Simulation summary

- non-crystalline O-Hf-Si-N (18.2 at.% Hf, 18.2 at.% Si and 18.2 at.% N, balance O), Hᵢ, site mean, εF = ε_VBM, chemical potential taken from the total energy of the H₂ molecule: HSE06 (remark: this method failed its lab check in oxides; a learned potential made the glass; the carrier often lies away from the defect) formation energy in charge state 0 1.17 eV